tantalum pentoxide (010) (Cmmm), t_film = 19.7 Å; GGA-PBEsol; IP: 5.67 eV
CoCrS2Br2 (Pmm2), 2D sheet, 2-layer stack; HSE03; net spin moment: 0.50 μ_B/atom
HfSn2S5Se (Cm), sheet, 1 layer; vdW-DF-cx (remark: doubtful: it includes the strain energy of another functional's geometry); enthalpy of formation: -0.80 eV atom⁻¹
Pb, (0001) film, about 12 Å thick, with Li for the outermost Pb; PW91; work function: 3.21 eV
Sr2Zr2Ir4Ga (C2/m), substitutional Hf impurity at the Zr site, 16.7% Hf doping; GGA-PBE; density of states N(E) averaged over approximately EF ± 0.4 eV: 0.592 states/eV per atom
ordered Al0.75In0.25 (I4/mmm), substitutional Sn impurity at the Al site (site 2 of 2), 1 in every 24 substituted; GGA-PBE; density of states N(E) averaged over approximately EF ± 0.4 eV: 0.441 states/eV per atom
WMo2S3Se3 (Cm), 2D sheet, 1L nanosheet; PBE+D3(BJ) (remark: doubtful); IP: 5.61 eV
PdNiGe2 (100) (Pmn21), t_film = 5.3 Å; r²SCAN; work function: 4.45 eV
ordered Si0.5Ge0.5 (P-3m1), substitutional P impurity at the Ge site (site 2 of 3), 1 in every 24 substituted; HSEsol (remark: doubtful); net magnetic moment of the simulation cell (spin only): 0.500 μ_B; maximum local spin moment: 0.013 μ_B
HfTi2Si3O12 (P1); MACE-MPA-0 (machine-learned potential); transverse elastic wave velocity in the polycrystal: 2.542 km/s; elastic Debye temperature θD: 324.4 K
ordered Cd0.2Hg0.4Zn0.4Te (Imm2); r²SCAN; mh* (harmonic average over directions): 0.142 m0; E_mix (ref. Cd3Zn2Te5 and Hg3Zn2Te5, both Imm2): 1.127 meV per atom
SnSiO4 (Cmmm), (010) surface, 6.5 Å film; PW91 (remark: doubtful: it includes the strain energy of another functional's geometry); surface energy per unit area: 0.89 J m-2
HfZr, (11-20) film, about 10 Å thick, with Ga for the outermost Hf; GGA-PBEsol; density of states N(E) averaged over approximately EF ± 0.2 eV: 1.272 states/eV per atom
TaS2, sheet; PBE+SOC (remark: doubtful); density of states N(E) averaged over approximately EF ± 0.4 eV: 0.585 states/eV per atom
Hf2CSi (Imm2); SevenNet-0 (machine-learned potential) (remark: without LO-TO splitting); highest optical phonon frequency at Γ: 488 1/cm
VMoW2O10 (Cm); GGA-PBEsol; average distance d_avg from Mo to the 6 nearest atoms: 1.961 Å; average distance d_avg from V to the 6 nearest atoms: 1.942 Å